Calculations on a Sb(Te) center in Cd2Mg2S3Te (P3m1) (1 in every 4 substituted) with DFT-r2SCAN yield a substitution energy of 1.44 eV. With DFT-PBEsol, we obtain for a freestanding sheet of TaZr3S8 (R-3m) (3-layer-thick film) a work function of 5.45 eV. Calculations on a (110) slab of In5TiZr4 (P4/mmm) (6.5 Å thin film) with DFT-HSE06 yield a calculated band gap of 0.00 eV. Calculations on Cu2CaBaSi2 (P-3m1) with DFT-r2SCAN yield a formation energy of -0.36 eV/atom. With DFT-r2SCAN, we obtain for a (11-20) slab of ZrTi2CrN4 (R3m) (4.6 Å thin film) (remark: doubtful) a work function of 3.45 eV. Calculations on the (11-20) surface of AgInSn (R3m) (8.4 Å film) with BEEF-vdW (remark: doubtful: it includes the strain energy of another functional's geometry) yield a surface energy of 0.32 J/m2. Calculations on a freestanding sheet of Pd2FeO6 with DFT-r2SCAN (remark: doubtful: the cell's symmetry or starting geometry may have kept it from a lower structure) yield a work function of 7.22 eV. With optPBE-vdW, we obtain for a neutral Rh vacancy (site 2 of 3) in Rh3Cu (C2/m) (32-atom cell, Cu-rich) (remark: doubtful: it includes the strain energy of another functional's geometry) a formation energy of 1.18 eV. With EAM (force field), we obtain for Ta7W (P-4m2) a transverse speed of sound in a polycrystal of 1.956 km/s and an elastic Debye temperature of 249.0 K. Calculations on Co substituting for Mn in Nb6MnAl (Pm-3) (1 in 4) with DFT-PBEsol yield a substitution energy of -0.17 eV. Calculations on a Ge(Sb) center (site 1 of 4) in Al5In2Sb7 (Imm2) (1 in every 14 substituted) with DFT-r2SCAN yield a calculated widest gap near the Fermi level of 0.994 eV and a calculated gap between filled and empty levels of 0.000 eV. Calculations on a (10-10) slab of SnTi2O6 (P-31m) (13.0 Å thin film) with DFT-PBEsol yield a surface energy of 1.74 J/m2. Calculations on Cd2OS (Cm) with DFT-r2SCAN yield a formation energy of -0.96 eV/atom. Calculations on MnFe2PtNi2 (P4mm) with DFT-HSE06 (remark: not the ground state; doubtful: it includes the strain energy of another functional's geometry) yield a formation energy of -0.27 eV/atom. Calculations on GaAlRu2Mn2Nb2 (P-4m2) with PBEsol+DMFT yield a largest lasting moment of a d shell in the paramagnet of 1.135 μB, a largest instantaneous moment of a d shell of 2.192 μB and a mass enhancement of the quasiparticles of 1.873. With r2SCAN+SOC, we obtain for a Zn(Cd) center (6-fold site) in Cd5Au3 (C2/c) (1 in every 20 substituted) (remark: doubtful: it includes the strain energy of another functional's geometry) a substitution energy of -0.13 eV. With DFT-PBEsol, we obtain for a neutral Na vacancy (site 3 of 4) in Na4TiO4 (P-1) (36-atom cell) a calculated widest gap near the Fermi level of 3.469 eV and a calculated gap between filled and empty levels of 0.000 eV. With DFT-r2SCAN, we obtain for a (010) slab of Rh2SrB2 (Fddd) (4.7 Å thin film) a work function of 3.75 eV. With DFT-r2SCAN, we obtain for a neutral Se(Bi) center in InBiCu2Se4 (I-42m) (32-atom supercell) a mean outward shift of the defect site's first shell of neighbours of -0.100 Å and a largest shift of a host atom of 0.198 Å. Calculations on a neutral V(P) center (5-fold site) in Cu3YP2 (P-1) (24-atom cell, chemical potentials of the pure elements) with DFT-PBEsol yield a formation energy of 1.26 eV. With DFT-HSE06, we obtain for Ta substituting for Lu in Lu2Si2O7 (C2/m) (1 in 6) a lattice constant a of 6.738 Å, a lattice constant b of 8.886 Å, a lattice constant c of 4.689 Å, a mean distance from the doped site to its 6 nearest neighbours of 2.160 Å and a change in volume per atom of -1.122 %. With DFT-HSE06, we obtain for C substituting for N in TiTaN (P3m1) (1 in 9) a density of states within about 0.4 eV of the Fermi level of 0.185 states/eV per atom. Calculations on Cu8Ag (R-3) with DFT-PBEsol (remark: without LO-TO splitting) yield a highest zone-center phonon frequency of 236 cm-1. Calculations on SnAg2STe2 (Cmc21) with MS-B86bl yield an onset of strong absorption (10 per μm) of 0.833 eV, a reflectance at 589 nm of 25.86 %, a refractive index at 589 nm of 2.797, an extinction coefficient at 589 nm of 0.821, a refractive index at 193 nm of 1.548 and an extinction coefficient at 193 nm of 1.813.